{"compound": "Rh₂Si(112)", "space_group": "Pnma, no. 62", "method": "r²SCAN", "WF [eV]": 4.70}
{"compound": "TiNi₆Ge(111)", "space_group": "P4/mmm, no. 123", "system": "without spin polarization", "method": "r²SCAN", "WF [eV]": 4.37}
{"compound": "Mg₃RhSn(113)", "space_group": "Cmcm, no. 63", "method": "GGA-PBEsol", "WF [eV]": 3.92}
{"compound": "B2 IrAl", "space_group": "Pm-3m", "system": "(221) surface", "method": "r²SCAN", "WF [eV]": 4.83}
{"compound": "Cs4Au", "space_group": "Cmmm", "system": "(010) surface", "method": "r²SCAN+rVV10", "WF [eV]": 1.93}
{"compound": "Y₅Pb₄(100)", "space_group": "Cmce, no. 64", "method": "r²SCAN", "WF [eV]": 4.55}
{"compound": "FeCoAl₂(111)", "space_group": "P4/mmm, no. 123", "method": "r²SCAN", "WF [eV]": 4.67}
{"compound": "KIn₂Bi₃(201)", "space_group": "P-42₁m, no. 113", "method": "r²SCAN+rVV10", "WF [eV]": 3.37}
{"compound": "Zr2S3", "space_group": "C2/m", "system": "(10-1) surface", "method": "r²SCAN", "WF [eV]": 4.01}
{"compound": "Zr₅BN₄(310)", "space_group": "I4/m, no. 87", "method": "r²SCAN", "WF [eV]": 2.66}
{"compound": "Li₃LaPt₂(0001)", "space_group": "P6/mmm, no. 191", "method": "r²SCAN", "WF [eV]": 2.86}
{"compound": "Nb₃W₂B₆(081)", "space_group": "Cmmm, no. 65", "method": "r²SCAN", "WF [eV]": 4.59}
{"compound": "SrPt5Si2", "space_group": "Immm", "system": "(100) surface", "method": "r²SCAN", "WF [eV]": 4.30}
{"compound": "Pt₂Bi₃Te(0001)", "space_group": "P-3m1, no. 164", "method": "r²SCAN+D4", "WF [eV]": 4.05}
{"compound": "Li8In3", "space_group": "R-3m", "system": "(11-20) surface", "method": "r²SCAN", "WF [eV]": 3.57}
{"compound": "calcium tetraboride(101)", "space_group": "P4/mbm, no. 127", "method": "DFT-LDA", "WF [eV]": 4.33}
{"compound": "YPtSi(210)", "space_group": "Pnma, no. 62", "method": "r²SCAN", "WF [eV]": 3.79}
{"compound": "Sr₂Rh₃Zn(0001)", "space_group": "R-3m, no. 166", "method": "r²SCAN", "WF [eV]": 2.12}
{"compound": "MnNi5", "space_group": "Cmmm", "system": "(010) surface", "method": "r²SCAN", "WF [eV]": 4.64}
{"compound": "ScAuAl2", "space_group": "Cmcm", "system": "(112) surface", "method": "r²SCAN+rVV10", "WF [eV]": 4.34}
{"compound": "Y₆GeS₄(130)", "space_group": "Cmcm, no. 63", "method": "r²SCAN+rVV10", "WF [eV]": 2.92}
{"compound": "Sc₃Te₂S₂(001)", "space_group": "C2/m, no. 12", "method": "r²SCAN", "WF [eV]": 4.44}
{"compound": "Zr₂BN(10-14)", "space_group": "R-3m, no. 166", "method": "r²SCAN", "WF [eV]": 3.93}
{"compound": "Y₂PtGe(11-2)", "space_group": "P2₁/m, no. 11", "method": "r²SCAN", "WF [eV]": 3.72}
{"compound": "W2N", "space_group": "P63/mmc", "system": "(10-10) surface", "method": "r²SCAN", "WF [eV]": 4.88}
{"compound": "Pd8Ge2As", "space_group": "C2/m", "system": "(201) surface", "method": "r²SCAN", "WF [eV]": 4.55}
{"compound": "Zr₃ZnO(130)", "space_group": "Cmcm, no. 63", "method": "r²SCAN", "WF [eV]": 3.71}
{"compound": "epsilon-niobium mononitride(10-11)", "space_group": "P6₃/mmc, no. 194", "method": "r²SCAN", "WF [eV]": 3.95, "lab value": "NbN (phase not stated): work function = 3.92 eV"}
{"compound": "Sc₃ZrN₃(100)", "space_group": "I-43m, no. 217", "method": "r²SCAN", "WF [eV]": 2.97}
{"compound": "VFe₃Al₂(0001)", "space_group": "P-3m1, no. 164", "method": "r²SCAN", "WF [eV]": 4.13}
{"compound": "TiGe(210)", "space_group": "Pnma, no. 62", "method": "r²SCAN+rVV10", "WF [eV]": 4.41}
{"compound": "cubic perovskite YRh₃B(110)", "method": "r²SCAN", "WF [eV]": 4.01}